Calculated properties

At the r2SCAN+rVV10 with HSE06 band edges level, the KErS2(10-14)/Ca5P3O12F(10-11) interface (remark: 4f levels left out) shows a valence band offset ΔE_v (positive if lower in the substrate) of 2.94 eV and a conduction band offset ΔE_c (positive if lower in the substrate) of -1.41 eV.
According to r2SCAN, NbIr in contact with InGaP2(110) has an energy per unit interface area of -0.02 J m-2.